compound  system  theory  remark  decadic logarithm of k∞ in s⁻¹ at a temperature of 200 °C  decadic logarithm of k∞ in s⁻¹ at a temperature of 300 °C  decadic logarithm of k∞ in s⁻¹ at a temperature of 400 °C
gas-phase reaction Nb(OtBu)5 → Nb(OH)(OtBu)4 + Me2C=CH2  -  transition-state theory on ωB97M-V  not checked against measurements  -8.2  -4.3  -1.5
gas-phase reaction BMe2(NEtMe) → BMe2(NHMe) + C2H4  -  transition-state theory on ωB97M-V//PBE0-D3(BJ)  not checked against measurements  -24.4  -17.8  -13.1
gas-phase reaction GaCl2(NEtMe) → GaCl2(NHMe) + C2H4  -  transition-state theory on PBE0-D3(BJ)  not checked against measurements  -19.0  -13.4  -9.4
gas-phase reaction Mo(NEt2)4 → Mo(NHEt)(NEt2)3 + C2H4  -  transition-state theory on PBE0-D3(BJ)  not checked against measurements  -16.4  -11.1  -7.3
gas-phase reaction ZnH(NH2) → Zn + NH3  -  transition-state theory on PBE0-D3(BJ)  not checked against measurements  -15.7  -10.6  -7.0
gas-phase reaction TaCl4(NHiPr) → TaHCl4 + HN=CMe2  -  transition-state theory on ωB97M(2)//PBE0-D3(BJ)  not checked against measurements; the saddle lies below the separated products  -4.5  -1.4  0.8
gas-phase reaction SnH3(OMe) → SnH2 + MeOH  -  transition-state theory on PBE0-D3(BJ)  not checked against measurements  -7.2  -3.5  -1.0
gas-phase reaction GeMe3(nPr) → GeHMe3 + propene  -  transition-state theory on r2SCAN-D4//PBE0-D3(BJ)  not checked against measurements  -26.0  -19.0  -14.2
the gas-phase reaction HfCl3(OiPr) → HfCl3(OH) + propene  -  transition-state theory on ωB97M(2)//PBE0-D3(BJ)  not checked against measurements  -12.5  -7.9  -4.7
the gas-phase reaction InH2(OMe) → InH3 + HCHO  -  transition-state theory on r2SCAN-D4//PBE0-D3(BJ)  not checked against measurements; the saddle lies below the separated products  0.2  2.5  4.1
gas-phase reaction SnH3(nPr) → SnH4 + propene  -  transition-state theory on ωB97M-V//PBE0-D3(BJ)  not checked against measurements  -23.3  -16.8  -12.3
gas-phase reaction AsH2(iBu) → AsH3 + Me2C=CH2  -  transition-state theory on ωB97M-V//PBE0-D3(BJ)  not checked against measurements  -16.7  -11.4  -7.7
gas-phase reaction ZnCl(NHtBu) → ZnCl(NH2) + Me2C=CH2  -  transition-state theory on ωB97M-V//PBE0-D3(BJ)  not checked against measurements  -18.0  -12.6  -8.7
gas-phase reaction PH2(NiPr2) → PH2(NHiPr) + propene  -  transition-state theory on CCSD(T)//PBE0-D3(BJ)  not checked against measurements  -17.8  -12.3  -8.4
gas-phase reaction In(OEt)3 → InH(OEt)2 + MeCHO  -  transition-state theory on PBE0-D3(BJ)  not checked against measurements  -0.5  2.0  3.7
the gas-phase reaction SiH3(NEtMe) → SiH4 + MeN=CHMe  -  transition-state theory on ωB97M-V//PBE0-D3(BJ)  not checked against measurements  -20.3  -14.4  -10.2
the gas-phase reaction InMe2(NHEt) → InHMe2 + HN=CHMe  -  transition-state theory on ωB97M-V//PBE0-D3(BJ)  not checked against measurements  -1.9  0.7  2.5
gas-phase reaction B(iBu)Cl2 → BHCl2 + Me2C=CH2  -  transition-state theory on ωB97M(2)//PBE0-D3(BJ)  not checked against measurements  -3.4  -0.6  1.4
gas-phase reaction RuHF4 → RuF3 + HF  -  transition-state theory on r2SCAN-D4//PBE0-D3(BJ)  not checked against measurements; a lower saddle may have been missed  5.4  6.9  8.0
gas-phase reaction SeH(NHMe) → Se + MeNH2  -  transition-state theory on r2SCAN-D4//PBE0-D3(BJ)  not checked against measurements; the products need a change of spin  -2.1  0.6  2.4
gas-phase reaction SiMe3(NHiPr) → SiHMe3 + HN=CMe2  -  transition-state theory on CCSD(T)//PBE0-D3(BJ)  not checked against measurements  -22.9  -16.7  -12.3
gas-phase reaction Mg(iPr)2 → MgH(iPr) + propene  -  transition-state theory on CCSD(T)//PBE0-D3(BJ)  not checked against measurements  -1.9  0.7  2.6
gas-phase reaction Ta(NtBu)(NEt2)3 → Ta(NtBu)H(NEt2)2 + EtN=CHMe  -  transition-state theory on ωB97M-V//PBE0-D3(BJ)  not checked against measurements  -6.3  -2.9  -0.5
gas-phase reaction InH2(nPr) → InH3 + propene  -  transition-state theory on PBE0-D3(BJ)  not checked against measurements  -2.2  0.5  2.3
gas-phase reaction Zr(nBu)Cl3 → ZrHCl3 + C4H8  C4H8: 1-butene  transition-state theory on ωB97M(2)//PBE0-D3(BJ)  not checked against measurements; the saddle lies below the separated products  0.2  2.5  4.0
the gas-phase reaction SiMe3Et → SiHMe3 + C2H4  -  transition-state theory on ωB97M(2)//PBE0-D3(BJ)  not checked against measurements  -29.9  -22.4  -17.1
gas-phase reaction BH2(NiPr2) → BH2(NHiPr) + propene  -  transition-state theory on ωB97M-V//PBE0-D3(BJ)  not checked against measurements  -24.1  -17.3  -12.6
gas-phase reaction PH2I → PH + HI  -  transition-state theory on PBE0-D3(BJ)  not checked against measurements; the products need a change of spin  -14.4  -9.2  -5.6
gas-phase reaction SiH3(NiPr2) → SiH3(NHiPr) + propene  -  transition-state theory on r2SCAN-D4//PBE0-D3(BJ)  not checked against measurements  -16.9  -11.6  -7.8
gas-phase reaction BCl2(NiPr2) → BHCl2 + iPrN=CMe2  -  transition-state theory on ωB97M(2)//PBE0-D3(BJ)  not checked against measurements  -10.0  -5.9  -2.9
the gas-phase reaction AsH2(OiPr) → AsH2(OH) + propene  -  transition-state theory on r2SCAN-D4//PBE0-D3(BJ)  not checked against measurements  -11.0  -6.7  -3.6
gas-phase reaction Si(iPr)Cl3 → SiHCl3 + propene  -  transition-state theory on ωB97M-V//PBE0-D3(BJ)  not checked against measurements  -25.0  -18.4  -13.7